Computed values

Task: estimate the r²SCAN + spin-orbit coupling result for C₁₄H₁₉N₇ [P1̄].
Answer: energy separation of the spin-split valence bands 0.00 meV, valence-band spin-splitting strength α_v 0.00 eV Å, energy separation of the spin-split conduction bands 0.00 meV and conduction band spin splitting parameter α_c 0.00 eV Å

Q: What does r2SCAN meta-GGA give for LiSr2ReN4 [P21/m]?
A: The occupation n_5d per Re atom is 4.3, the centre of gravity of the occupied Re 5d states with respect to the top of the valence band is -4.10 eV, the occupation n_2p per N atom is 4.3 and the centre of gravity of the occupied N 2p states with respect to the top of the valence band is -2.08 eV.